According to RPBE, cubic BaSnO3 (Pm-3m) has an enthalpy of formation of -1.97 eV atom⁻¹.